Computed values

At the HSE06@PBE level, a 2D sheet of Ge1 S1 Se1 shows a calculated minimum direct band gap of 1.345 eV.
According to DFT-LDA, cubic Si1 Ti1 V1 (F-43m) has a DOS near EF (about ±0.2 eV) of 1.212 states/eV per atom, a mean Fermi velocity ⟨vF⟩ of 2.851 10⁵ m/s, a spin polarization ratio near the Fermi energy of -35.75 % and a largest local magnetic moment (spin contribution) of 1.976 μB.
According to DFT-LDA, Mg2SSe (P-4m2) has a volume of 23.5 Å^3/atom.
At the EAM (force field) level, rhombohedral Co7 Mo3 Ti3 (R3m) (+1.5% (11-20) biaxial strain) shows an E_strain of 5.229 meV/atom and an avg. in-plane stress (+ = tension) of 3.993 GPa.